{"formula": "hexagonal MnAu2Al", "sg": "#194", "xc": "DFT-PBEsol", "DOS within ~0.4 eV of EF [states/eV per atom]": 0.364, "degree of spin polarisation around EF [%]": -25.80, "highest spin magnetic moment among all atomic sites [Bohr magnetons]": 4.078}
{"formula": "pyrite platinum dinitride", "case": "Ni replacing N, 1 in 16", "xc": "DFT-PBEsol", "energy of substitution [eV]": 4.13}
{"formula": "CaIn2SnTe4", "sg": "P2/m", "case": "Mg substituting for In (site 2 of 2), 1 in 8", "xc": "DFT-HSE06", "DOS within ~0.4 eV of EF [states/eV per atom]": 0.324}
{"formula": "monoclinic YScIn2N4", "sg": "#12", "case": "Lu replacing Sc, 1 in 4", "xc": "DFT-HSE06", "energy of substitution [eV]": 0.21}
{"formula": "tetragonal MgLa2Cu2 (101) surface", "sg": "#127", "case": "3.5 Å film", "xc": "vdW-DF-C09", "DOS within ~0.2 eV of EF [states/eV per atom]": 1.459}
{"formula": "monoclinic ordered TlGaS1.5Te0.25Se0.25", "sg": "#8", "xc": "DFT-r2SCAN", "density [g/cm^3]": 6.200, "mean nearest-neighbour distance [angstrom]": 2.486, "unit cell dimension a [angstrom]": 9.906, "unit-cell parameter b [angstrom]": 7.811, "cell length c [angstrom]": 11.41, "interaxial angle β in the conventional cell [deg]": 114.8}
{"formula": "rhombohedral LaIrNi2", "sg": "#160", "xc": "DFT-PBEsol", "c13 [GPa]": 47.35, "c33 [GPa]": 185.8, "c44 [GPa]": 9.50, "νH": 0.349}
{"formula": "tetragonal TaNb8", "sg": "#139", "case": "neutral N interstitial defect, 27-atom cell", "xc": "mBEEF", "remark": "doubtful", "DOS within ~0.4 eV of EF [states/eV per atom]": 1.161}
{"formula": "L10 CoNi", "xc": "MEAM (force field)", "alloy formation energy referenced to the Fm-3m phases of nickel and cobalt [meV atom⁻¹]": -15.48}
{"formula": "tetragonal V2PdCu", "sg": "#123", "case": "neutral vacant Cu site, 32-atom cell", "xc": "DFT-r2SCAN", "DOS within ~0.4 eV of EF [states/eV per atom]": 0.978}
{"formula": "tetragonal CaLaSe2 (001) surface", "sg": "#141", "case": "8.9 Å film", "xc": "r²SCAN+SOC", "remark": "doubtful: the k-mesh, or the interpolation on it, may be too coarse", "DOS within ~0.2 eV of EF [states/eV per atom]": 0.310}
{"formula": "Ba2SiSe5", "sg": "Cm", "xc": "DFT-r2SCAN", "V/N [Å³ per atom]": 31.1}